1. 1L ZrNCl supported on 1T-TaS₂: r2SCAN+rVV10 with HSE06 band edges (remark: this method failed a lab check: a barrier's change between two contacts, against spectra) electron Schottky barrier 0.667 eV, hole Schottky barrier 2.214 eV
2. Ba(110)/LaScO₃(001): r2SCAN+rVV10 with HSE06 band edges electron Schottky barrier 1.31 eV
3. Sc₅Sn₃ contact to AlGaAs₂(001): r2SCAN with HSE06 band edges (remark: this method failed its lab check) electron Schottky barrier 0.72 eV, hole Schottky barrier 1.02 eV
4. Pbcm CaNb2O4(100) on Pm-3m BaSnO3(100): r2SCAN+rVV10 interfacial work of separation 2.07 J m-2, shortest nearest-neighbour distance across the interface 2.05 angstrom, interfacial dipole shift -0.59 eV
5. InS(100) (Pnnm) on a TiO₂(101) (I4₁/amd) substrate: r2SCAN+rVV10 interfacial work of separation 0.29 J m-2, shortest nearest-neighbour distance across the interface 2.74 angstrom, interfacial dipole shift -0.70 eV
6. a-HfO₂ covered by W₃Hf: r2SCAN (remark: a learned potential made the glass) vacuum work function of the separated metal slab 3.724 eV, ideal work of separation with unrelaxed surfaces 3.486 J m-2
7. NiSi₃P₄(100) (I4̄2m) grown on Ba₄Sb₂O(001) (I4/mmm): r2SCAN+rVV10 with HSE06 band edges valence band step from Ba₄Sb₂O to NiSi₃P₄ -0.15 eV, conduction band step from Ba₄Sb₂O to NiSi₃P₄ -0.20 eV
8. PtSn₂ contact to GaN(0001): r2SCAN with HSE06 band edges (remark: this method failed its lab check) electron Schottky barrier 1.14 eV, hole Schottky barrier 2.01 eV
9. ScZn contact to Si(001): r2SCAN with HSE06 band edges (remark: this method failed its lab check) electron Schottky barrier 0.14 eV, hole Schottky barrier 0.98 eV
10. Fd-3m LaMg2(111) on P41212 MgAs4(100): r2SCAN+rVV10 shortest nearest-neighbour distance across the interface 2.52 angstrom, interfacial dipole shift -0.03 eV
11. TiN(001) on AlF3(11−20) (rhombohedral trifluoride structure): r2SCAN+rVV10 with HSE06 band edges electron Schottky barrier 1.72 eV
12. Co₂FeAl(110) (Fm3̄m) on a Ga₂AsP(100) (P4̄m2) [zincblende (110)] substrate: r2SCAN+rVV10 (remark: this method failed a lab check: work of separation) interfacial work of separation 2.54 J m-2
13. TiN(001)/baddeleyite-structured ZrO₂(111): r2SCAN+rVV10 metal–substrate distance 1.93 angstrom
14. NbTe₂(101̄) (C2/m) on a Dy₂O₃(110) (Ia3̄) substrate: r2SCAN+rVV10 shortest nearest-neighbour distance across the interface 1.83 angstrom, interfacial dipole shift 1.01 eV
15. AgTaF₆(001) (P4₂/mcm) grown on Sr₄As₂O(001) (I4/mmm): r2SCAN+rVV10 with HSE06 band edges valence band step from Sr₄As₂O to AgTaF₆ -4.30 eV, conduction band step from Sr₄As₂O to AgTaF₆ -0.85 eV
16. P21 HfZrO4(10-2) on P-6m2 WC(11-20): r2SCAN+rVV10 (remark: an idealized interface; this method failed its lab check) inverse interface capacitance 1/C_i (ions relaxed) 0.7 m²/F, ΔEOT (relaxed ions) 0.2 angstrom